DFT results

CdInAsS in R3m, rhombohedral was studied in r²SCAN+rVV10, where its mass per unit volume equals 5.20 g cm⁻³, its energy relative to the most stable decomposition products equals 20 meV/atom and its cohesive energy E_c equals 3.08 eV/atom. Within r²SCAN+rVV10, Rb2Ag2SnSe4 in C222 is found to have a B_0 of 20 GPa.